Within r²SCAN, TaMo6 (space group I4/mmm, tetragonal) is found to have a volume of 16 Å³ per atom.
Within r2SCAN+U, Sr16OsV7O32 (space group Pmmm) is found to have a volume of 13 Å³ per atom.
A neutral nickel vacancy in Ti4NiSi (space group P4/mcc, tetragonal) (Ni-rich growth conditions) was studied in r²SCAN, where its E_form equals 2.2 eV.
Ho(TeO3)Cl (space group Pnma, orthorhombic) was studied in r2SCAN+rVV10, where its mass per unit volume equals 5.54 g/cm³ and its decomposition energy ΔE_d (compound minus competing phases) equals -8 meV atom⁻¹.
Within r²SCAN, LiTlSe (space group P4/nmm, tetragonal) is found to have a volume of 24 Å³ per atom.
pyrochlore Er2Hf2O7 was studied in DD-RSH-CAM (remark: 4f levels left out), where its calculated band-gap energy equals 5.7 eV.
Within HSE, (NS2)8(AsF6)7(PF6) (space group C2/m) is found to have a calculated band-gap energy of 3.3 eV.
A neutral lanthanum vacancy in La2Rh4Ga3 (space group Cmce, orthorhombic) was studied in r²SCAN, where its ΔM_tot per vacancy equals 0.00 μ_B.